Calculated properties

| Formula | System | Method | Remark | Result |
|---|---|---|---|---|
| clean TiN(100) | reaction [C2H3O2]* + RuCpEt(CO)2 → [C2H3O2]Ru(C5H5)Et(CO)* + CO (RuCpEt(CO)2 = dicarbonyl(cyclopentadienyl)(ethyl)ruthenium) at a full inhibitor layer of acetic acid (bound by AcOH → C2H3O2* + ½ H2; 5.6 per nm²), surface cell area 1.78 nm², p = 10 Pa | transition-state theory on rev-vdW-DF2//r2SCAN+rVV10 | not checked against measurements; from a constrained structure, not a true saddle; with estimated vibrations | common logarithm of the forward reaction rate coefficient (per second, from the adsorbed state) at 250 °C -38.5 |
| Ru(cymene)(chd)-dosed a-HfO2, 6.7 OH/nm², i.e. O-H* + Ru(cymene)(chd) → O-Ru(cymene)(chd·H)* | reaction Ru(cymene)(chd·H)* + H2 → Ru(chd·H)(H2)* + cymene (with the co-reactant's H-H bond parted), surface cell area 1.19 nm², p = 10 Pa | transition-state theory on rev-vdW-DF2//r2SCAN+rVV10 | not checked against measurements; a lower path may exist; a structure isn't fully relaxed; crowded by its periodic images; one patch of a glass that a learned potential made; the saddle may be that of another motion; with estimated vibrations | common logarithm of the forward reaction rate coefficient (per second, from the adsorbed state) at 250 °C -0.4 |
| amorphous SiO2 with 4.1 OH per nm² | reaction O-[C10H23Si]* + Hf(NMe2)4 → O-Hf(NMe2)3* + [C10H23Si]NMe2 (Hf(NMe2)4 = tetrakis(dimethylamido)hafnium) at a full inhibitor layer of (dimethylamino)dimethyl(octyl)silane (bound by SiMe2(nOct)(NMe2) + H* → SiC10H23* + C2H7N; 2.8 per nm²), 1.45 nm² cell | HSE06-D3(BJ)//r2SCAN+rVV10 | not checked against measurements; one patch of a glass that a learned potential made; the slab has a lower form | E_TS relative to the separated reactants 2.10 eV; transition-state energy relative to the adsorbed state 3.09 eV; final-state energy with products adsorbed, relative to reactants at infinite separation 1.29 eV; reaction energy including product desorption, relative to the separated reactants 0.71 eV |
| clean (0001) facet of Ru | reaction Ru(tmm)(CO)3 → C7H5O3Ru* + H* (by C-H scission; Ru(tmm)(CO)3 = tricarbonyl(trimethylenemethane)ruthenium) at a full inhibitor layer of acetone (bound by acetone → C3H5O* + ½ H2; 4.4 per nm²), surface cell area 1.57 nm², p = 10 Pa | transition-state theory on optB88-vdW//r2SCAN+rVV10 | not checked against measurements; an unconfirmed saddle; the inhibitors move aside, over an unknown barrier; with estimated vibrations | common logarithm of the forward reaction rate coefficient (per second, from the adsorbed state) at 250 °C -0.6 |
| bare W(110) | reaction HfI4 → HfI4* (between the inhibitors) at a full inhibitor layer of (dimethylamino)trimethylsilane (bound by SiMe3(NMe2) → SiC5H14N* + ½ H2; 2.0 per nm²), 1.48 nm² cell, gas at 10 Pa | transition-state theory on rev-vdW-DF2//r2SCAN+rVV10 | not checked against measurements; from a constrained structure, not a true saddle; the inhibitors move aside, over an unknown barrier; the top may be a constrained point on the way into the layer; with estimated vibrations | Arrhenius parameter E_a for the rate constant from the adsorbed state at 250 °C 0.16 eV; common logarithm of the forward reaction rate coefficient (per second, from the adsorbed state) at 250 °C 10.9 |